{"compound": "w-AlN", "system": "Ru incorporated on the Al sublattice, charge -1, spin 1, about C3v symmetry, nucleus: Al with 4 N at 1.88 to 1.90 Å, 5.41 Å from the atom with the most spin, mean of 3 alike", "method": "r2SCAN on HSE06 geometries", "remark": "the ground state is unsure; the isotropic part lacks core polarization", "²⁷Al isotropic hyperfine coupling constant [MHz]": 1.22, "b(²⁷Al) = (A_∥ − A_iso)/2 [MHz]": 0.16}
{"compound": "corundum (Al2O3)", "system": "C incorporated on the O sublattice neighboring C incorporated on the O sublattice, charge -1, spin 1/2, about C1 symmetry, nucleus: Al with 3 O at 1.79 to 1.84 Å and 2 C at 1.93 to 1.95 Å, 1.95 Å from the atom with the most spin", "method": "r2SCAN on HSE06 geometries", "remark": "the isotropic part lacks core polarization", "²⁷Al isotropic hyperfine coupling constant [MHz]": 8.58, "b(²⁷Al) = (A_∥ − A_iso)/2 [MHz]": 15.2}
{"compound": "sinoite (Si2N2O)", "system": "Al incorporated on the Si sublattice neighboring P incorporated on the Si sublattice, charge +1, spin 1/2, about C1 symmetry, nucleus: Al with 1 O at 1.74 Å and 3 N at 1.79 to 1.92 Å, part of the defect, 1.92 Å from the atom with the most spin", "method": "DFT-HSE06", "remark": "the isotropic part lacks core polarization", "²⁷Al isotropic hyperfine coupling constant [MHz]": -22.8, "b(²⁷Al) = (A_∥ − A_iso)/2 [MHz]": 0.68}
{"compound": "Hf1 O4 Zr1", "space_group": "Pc, #7", "system": "Al incorporated on the Zr sublattice neighboring W incorporated on the Hf sublattice, polar orthorhombic phase, Hf and Zr in alternate (001) planes, charge -1, spin 1, about C1 symmetry, nucleus: Al with 6 O at 1.89 to 2.08 Å, part of the defect, 3.19 Å from the atom with the most spin", "method": "DFT-HSE06", "remark": "the isotropic part lacks core polarization", "²⁷Al isotropic hyperfine coupling constant [MHz]": 11.2, "b(²⁷Al) = (A_∥ − A_iso)/2 [MHz]": 0.75}